First-principles data

Calculations on Ca3Au4Ge2 (space group C2/m) with GGA-PBEsol yield a volume of 21.2 Å³ per atom. Calculations on MnPtSe<sub>3</sub>S (space group No. 6) with r2SCAN+rVV10 yield a volume of 20.8 Å³ per atom. Calculations on GaAl<sub>2</sub>B<sub>2</sub>P<sub>2</sub>N<sub>3</sub> (space group No. 8) with r²SCAN yield a volume of 11.5 Å³ per atom. With PET-OMAD-S (machine-learned potential), we obtain for HfScZr<sub>6</sub>Sb<sub>4</sub>P<sub>4</sub> (space group No. 8) a volume of 20.5 Å³ per atom.